Calculated properties

At the LAK on r2SCAN geometries level, a Zn atom (bonded to 4 O at 1.91 to 2.09 Å) in low-density amorphous structure of InGaZnO4 at 5.24 grams per cubic centimetre (quenched structure 8, no defects) (remark: such values missed their lab check; a learned potential made the glass) shows a C_Q(⁶⁷Zn) of 25.3 MHz. According to r2SCAN meta-GGA, a Zn atom (bonded to 4 O; 3.44 Å from the defect) at an O vacancy (charge 0; the missing O was bonded to 2 In and 1 Zn; nearest metals In at 1.7 Å, Zn at 1.7 Å, In at 1.8 Å, Zn at 3.4 Å and Zn at 3.5 Å) in indium zinc oxide (amorphous, 1 In per 1 Zn) (remark: such values missed their lab check; a learned potential made the glass) has a C_Q(⁶⁷Zn) of 20.7 MHz and a quadrupolar asymmetry of 0.89.